## Cu6TaNbS8 (space group P-4m2)
r2SCAN results
lattice thermal conductivity in its best direction at 300 K by the Boltzmann equation in r2SCAN: 4.15 W/(m K)

## Ag2CdSnTe3Se (space group Cm)
r²SCAN+rVV10 results
lattice thermal conductivity in its best direction at 300 K by the Boltzmann equation in r2SCAN: 0.80 W/(m K)

## arsenopyrite-type FeSbS
r²SCAN+rVV10 results
lattice thermal conductivity in its best direction at 300 K by the Boltzmann equation in r2SCAN: 20.41 W/(m K)

## MgBeSn2As4 (space group I-4)
r²SCAN+rVV10 results
lattice thermal conductivity in its best direction at 300 K by the Boltzmann equation in r2SCAN: 16.42 W/(m K)

## CdGa4Sb4Se (space group R3m)
r²SCAN+rVV10 results
lattice thermal conductivity in its best direction at 300 K by the Boltzmann equation in r2SCAN: 12.83 W/(m K)

## MoTeS (space group P-3m1)
r²SCAN+D4 results
lattice thermal conductivity in its best direction at 300 K by the Boltzmann equation in r2SCAN: 43.10 W/(m K)

## BiSbO4 (space group P-1)
r2SCAN results
lattice thermal conductivity in its best direction at 300 K by the Boltzmann equation in r2SCAN: 2.98 W/(m K)

## SrCa3O4 (space group Pm-3m)
r2SCAN results
lattice thermal conductivity in its best direction at 300 K by the Boltzmann equation in r2SCAN: 10.97 W/(m K)

## Li2SiS3 (space group Cmc21)
r2SCAN results
lattice thermal conductivity in its best direction at 300 K by the Boltzmann equation in r2SCAN: 7.41 W/(m K)

## BeCdSn2As4 (space group I-42m)
r²SCAN+rVV10 results
lattice thermal conductivity in its best direction at 300 K by the Boltzmann equation in r2SCAN: 14.97 W/(m K)
rise in the lattice thermal conductivity in r2SCAN with dispersion forces at 300 K with one isotope of each element: 4.0 %

## PdTeICl (space group P-1)
r²SCAN+rVV10 results
lattice thermal conductivity in its best direction at 300 K by the Boltzmann equation in r2SCAN: 3.20 W/(m K)

## Ag2O3 (space group Fdd2)
r2SCAN results
lattice thermal conductivity in its best direction at 300 K by the Boltzmann equation in r2SCAN: 33.57 W/(m K)

## defect chalcopyrite HgGa2Se4 (space group I-4)
r2SCAN results
lattice thermal conductivity in its best direction at 300 K by the Boltzmann equation in r2SCAN: 2.09 W/(m K)

## rocksalt MgSe (space group Fm-3m)
r²SCAN+rVV10 results
lattice thermal conductivity in its best direction at 300 K by the Boltzmann equation in r2SCAN: 12.15 W/(m K)

## B1 CaO
r2SCAN results
lattice thermal conductivity in its best direction at 300 K by the Boltzmann equation in r2SCAN: 28.29 W/(m K)

## CaCuAs (space group Pnma)
r2SCAN results
lattice thermal conductivity in its best direction at 300 K by the Boltzmann equation in r2SCAN: 0.95 W/(m K)

## ScAlO3 perovskite
r2SCAN results
lattice thermal conductivity in its best direction at 300 K by the Boltzmann equation in r2SCAN: 13.12 W/(m K)
rise in the lattice thermal conductivity in r2SCAN at 300 K with one isotope of each element: 0.27 %

## MgCd2ZnTe4 (space group I-4)
r²SCAN+rVV10 results
lattice thermal conductivity in its best direction at 300 K by the Boltzmann equation in r2SCAN: 4.82 W/(m K)

## Mg2CdSe3 (space group Cc)
r2SCAN results
lattice thermal conductivity in its best direction at 300 K by the Boltzmann equation in r2SCAN: 6.45 W/(m K)
rise in the lattice thermal conductivity in r2SCAN at 300 K with one isotope of each element: 2.71 %

## Zn3BeTe4 (space group P-43m)
r2SCAN results
lattice thermal conductivity in its best direction at 300 K by the Boltzmann equation in r2SCAN: 15.30 W/(m K)

## In2Te2Se (space group Cc)
r²SCAN+rVV10 results
lattice thermal conductivity in its best direction at 300 K by the Boltzmann equation in r2SCAN: 2.22 W/(m K)

## P2Se3 (space group P21/c)
r²SCAN+rVV10 results
lattice thermal conductivity in its best direction at 300 K by the Boltzmann equation in r2SCAN: 5.62 W/(m K)

## Ca4TeSe3 (space group R3m), temperature: 300
r2SCAN results
lattice thermal conductivity in its best direction at 300 K by the Boltzmann equation in r2SCAN: 3.70 W/(m K)
mean lattice thermal conductivity with one isotope of each element at 300 K by the Boltzmann equation in r2SCAN: 3.11 W/(m K)
share of the heat-carrying phonons' scattering that is by four-phonon collisions at 300 K by the Boltzmann equation in r2SCAN: 12.9 %
free path beyond which half of the heat is carried at 300 K by the Boltzmann equation in r2SCAN: 16.2 nm
lattice thermal conductivity along a at 300 K by the Boltzmann equation in r2SCAN: 3.70 W/(m K)
lattice thermal conductivity along b at 300 K by the Boltzmann equation in r2SCAN: 3.70 W/(m K)

## CsAcNb2O7 (space group P4/mmm)
r2SCAN results
lattice thermal conductivity in its best direction at 300 K by the Boltzmann equation in r2SCAN: 3.95 W/(m K)